Formula; Space group; Case; Method; Remark; Highest Γ-point phonon frequency [cm-1]
Na3AgS2; Ibam; +1% biaxial strain in the (001) plane; DFT-PBEsol; without LO-TO splitting; 315
ordered W0.25Mo0.75S2; Imm2, #44; -; GFN1-xTB (tight binding); "doubtful: it relaxed to a cell whose proportions differ from the given one's by over 8%; without LO-TO splitting"; 429
TiGeC2; P63mc, #186; -; DFT (LDA); without LO-TO splitting; 767
ordered W0.75Mo0.25S1.5Se0.5; Imm2, #44; -; PET-MAD-S 1.6+D3(BJ) (machine-learned potential); without LO-TO splitting; 429
MgSnN2; R3m; +3% biaxial strain in the (11-20) plane, other dimensions held; DFT (LDA); without LO-TO splitting; 636
Nb2Ir3Co3; P-4m2, #115; -; MACE-MPA-0 (machine-learned potential); without LO-TO splitting; 219
hunchunite (Au2Pb); -; biaxial ε_∥ = +3.6%, (110) plane; SevenNet-0 (machine-learned potential); without LO-TO splitting; 151
PNbO4; Cmcm, #63; -; r2SCAN+D3(BJ)-ATM; without LO-TO splitting; 1069